| Crystal | Space group | Method | Formation energy [eV per atom] |
|---|---|---|---|
| La<sub>3</sub>YBi<sub>4</sub> | Cmmm | MACE-MPA-0 (machine-learned potential) | -1.02 |
| CdHgSSe | R3m | r2SCAN+SOC | -0.52 |